First-principles data

Al in Fm-3m, Mn-F pair (Mn on Al's site and F off-centre on a vacant Al site), 108-site supercell, 3.51 Å apart, on lattice sites 4.88 Å apart, sharing 2 host neighbours, F beside 3 Al by r2SCAN meta-GGA => shortest fluorine-aluminum distance 1.94 Å, F off-site displacement 1.48 Å